{"formula": "rutile TiO2", "sg": "P42/mnm", "case": "F on O's site next to F on O's site, charge 0, spin 1, about C2 symmetry, nucleus: F with 3 Ti at 2.12 to 2.14 Å, part of the defect, 4.06 Å from the atom with the most spin, mean of 2 alike", "xc": "r2SCAN on HSE06 geometries", "remark": "in a test radical the isotropic part was over 25% off the all-electron value", "¹⁹F isotropic hyperfine interaction A_iso [MHz]": -0.01, "¹⁹F axial hyperfine parameter (A∥ − a_iso)/2 [MHz]": 0.34}
{"formula": "amorphous 2:1:3 indium-gallium-zinc oxide", "case": "O atom (bonded to 2 In and 1 Zn; 3.67 Å from the defect) at interstitial H (charge -1; as H on metal; nearest metals Zn at 1.7 Å, In at 1.9 Å, Zn at 2.9 Å, Zn at 3.4 Å and Ga at 3.5 Å)", "xc": "r²SCAN", "remark": "not checked against measurements; a learned potential made the glass; usually not the lowest form at this charge; includes a lasting rearrangement of the glass; without the cell's charged background, about 0.2 eV higher per unit of positive charge; with the core hole its sign may differ", "initial-state O 1s binding energy relative to the average for oxygen in the defect-free film [eV]": -0.15, "initial-state ΔBE(O 1s) vs. the same atom without the defect [eV]": 0.02}
{"formula": "single Pd adatom on clean GaAs(110)", "xc": "r2SCAN+rVV10", "remark": "this method missed its lab check on metal adatoms; it lies within the top layers, so is no ordinary adatom", "adsorption energy referenced to the isolated gas-phase atom (negative if bound) [eV]": -3.930}
{"formula": "substitutional Al (on Si) at the (101) twin interface in Strukturbericht C54 TiSi2", "case": "2.49 solute atoms per nm², with a the shortest axis and c the longest", "xc": "LAK + Landauer transport", "remark": "the same calculation in r2SCAN missed its lab check on pure metals' clean boundaries; may not be converged", "segregation-induced change in GB specific resistance [fΩ m²]": -0.005, "ASR (area-specific resistance) [fΩ m²]": 0.960, "mean electron reflection probability [%]": 38.3, "Landauer G/A [×10¹⁵ S/m²]": 0.3993}
{"formula": "amorphous In-Ga-Zn oxide (In:Ga:Zn = 2:1:1)", "case": "Zn atom (bonded to 4 O; 3.47 Å from the defect) at an O vacancy holding one H (charge -1; as H on metal; the missing O was bonded to 1 In, 1 Ga and 1 Zn; nearest metals Ga at 1.5 Å, In at 1.9 Å, Zn at 2.4 Å, Ga at 3.4 Å and Ga at 3.6 Å)", "xc": "r²SCAN", "remark": "such values missed their lab check; a learned potential made the glass; it may ionize in a larger cell; metals trap two of the electrons, and in HSE06 such forms are almost never as stable as charge +1", "C_Q(⁶⁷Zn) [MHz]": -30.8, "EFG asymmetry parameter η": 0.21}
{"formula": "(001) SnF4 surface", "case": "reaction Sn(OH)* + 3 F* → Sn vacancy + SnF3(OH)(g) at a top Sn atom (originally bonded to 6 F), surface unit cell of 1.65 nm²", "xc": "r2SCAN+rVV10", "remark": "not checked against measurements", "etch product desorption energy [eV]": 4.77}
{"formula": "θ-TaN(0001), with a full layer of NH in the places of the next N", "case": "reaction N-Ta(NtBu)(NEt2)2* + H → N-Ta(NtBu)(NEt2)* + HNEt2 (ligand's removal by a hydrogen atom; following N-H* + Ta(NtBu)(NEt2)3 → N-Ta(NtBu)(NEt2)2* + HNEt2; the grafted Ta is bonded to one N of the surface), 0.89 nm² cell", "xc": "r2SCAN+rVV10", "transition-state interatomic distance of the H–N bond made in the reaction [Å]": 1.44, "d(Ta–N) at the TS (bond cleaved) [Å]": 2.18, "ν_i(TS), lower bound [cm⁻¹]": 1199}
{"formula": "Ag(C3H4N2)2⁺ (aq)", "case": "linear, singlet, ligand bound by 2 ring N, protonated at ring N ×2; ligand, in any protonation state: pyrazole", "xc": "ωB97M-V/SMD//B3LYP-D4 with 12 explicit outer waters", "net IAO charge on the outer-sphere waters [e]": 0.15}
{"formula": "α-phase PdCl2(110)", "case": "reaction PdH2* → Pd vacancy + PdH2(g) at a top Pd atom (originally bonded to 4 Cl), surface unit cell of 1.55 nm²", "xc": "rev-vdW-DF2//r2SCAN+rVV10", "remark": "not checked against measurements; a state may be metastable", "etch product desorption energy [eV]": 3.41}
{"formula": "5-coordinated surface site of ScF3 (100)", "case": "reaction Sc(OH)* + F* + H2O(g) → Sc(OH)2* + HF(g) at a top Sc atom (originally bonded to 5 F), surface unit cell of 1.62 nm²", "xc": "ωB97M-V//r2SCAN+rVV10", "remark": "not checked against measurements; includes a rearrangement of the surface", "ΔE_rxn for the ligand-uptake step [eV]": 0.52}
{"formula": "m-HfO2", "case": "pair made of a carbon-for-oxygen substitution and a tin-for-hafnium substitution (CO–SnHf), oxygen site having 4 hafnium neighbours, mean distance 2.20 Å, excess of spin-up over spin-down worth 2 μB at charge 0 and 1 μB at charge -1, charge 0 relaxed to a metastable form", "xc": "r²SCAN", "remark": "one charge is never the lowest (negative U); the host also self-traps holes; such values missed their lab check", "emission linewidth at 0 K for hole capture by the -1 charge state [eV]": 0.47}
{"formula": "hydroxylated tetragonal SrTiO3(001) (SrO termination, reconstructed) with Sr-Sr bridging OH and lattice OH, after replacing 1.7 OH per nm² with Br", "case": "surface unit cell of 1.21 nm²", "xc": "r2SCAN+rVV10", "highest occupied energy level in the top half of the slab with respect to vacuum [eV]": -6.55, "E_CBM − E_vac for the slab's top half [eV]": -3.93}
{"formula": "[Mg(C6H4O2)(OH)(H2O)2]⁻ dissolved in water", "case": "trigonal bipyramidal, singlet, ligand bound by 2 phenolic O; ligand, in any protonation state: catecholate", "xc": "B3LYP-D4/C-PCM with no outer waters", "harmonic frequency of the highest-energy normal mode [cm⁻¹]": 3843}
{"formula": "MgO", "sg": "Fm-3m, no. 225", "case": "pair made of a gallium-for-magnesium substitution and a gallium-for-magnesium substitution (GaMg–GaMg), charge +1, spin 1/2, about C2v symmetry, nucleus: O with 1 Ga at 2.03 Å and 5 Mg at 2.12 to 2.20 Å, 3.67 Å from the atom with the most spin, mean of 2 alike", "xc": "HSE", "remark": "this charge is never the stable one", "isotropic ¹⁷O HFCC [MHz]": -9.65, "electron–nuclear dipolar coupling constant T for ¹⁷O (A∥ = A_iso + 2T) [MHz]": -0.37, "¹⁷O quadrupole coupling constant [MHz]": -2.51, "EFG asymmetry parameter η": 0.02, "Voronoi atomic spin population ρ [electrons]": 0.002, "net s-electron spin within the atom's projector augmented-wave sphere [electrons]": 0.001}
{"formula": "MoOF4 adsorbed on Mo(110) already carrying 10.7 NH adsorbates per square nanometre", "case": "1.12 nm² surface supercell", "xc": "RPBE//rev-vdW-DF2", "remark": "the same calculation in rev-vdW-DF2 missed its lab check on clean surfaces", "surface binding energy of the adsorbate, E_b (negative if bound) [eV]": -0.71}
{"formula": "an intermediate of the gas-phase protolysis Ru(Me-amd)2(CO)2 + HCl → Ru(Me-amd)Cl(CO)2 + HMe-amd", "case": "singlet, whose only reacting bonds are the old Ru-N and the new H-N; HMe-amd: N,N'-dimethylacetamidine, Me-amd: N,N'-dimethylacetamidinate", "xc": "PBE0-D3(BJ)//ωB97X-D3(BJ)", "remark": "not checked against measurements", "H − H(separated reactants) at 298 K [kJ mol⁻¹]": -45.5}